Simulation summary

## C5Cl2BrI2N (space group P21/c)
HSE06+D3(BJ) results
calculated bandgap energy: 3.75 eV

## Cd2GePbP4 (space group No. 82), keeping the Zn2GePbP4 lattice
HSE06 results
calculated bandgap energy: 1.40 eV

## Co8Fe4AlSi3 (space group No. 221)
PBEsol results
calculated bandgap energy: 0.00 eV

## ordered Zr0.5Ti2.5C2 (space group No. 156)
HSE12s results
calculated bandgap energy: 0.00 eV